DFT results

- OH-terminated m-HfO<sub>2</sub>(001) (7.6 bridging OH nm⁻²), surface Hf atom (bonded to 6 O, and to F of the adsorbate; 1.1 Å below the adsorbate-free surface's top heavy atom) beside intact adsorbed XeF2, surface concentration Γ = 0.95 nm⁻²: r2SCAN on r2SCAN+rVV10 geometries (remark: at best metastable, as a reacted form is lower) ground-state QTAIM charge of Hf 2.64 e, Bader charge of Hf with the core hole (hole charge included) 2.81 e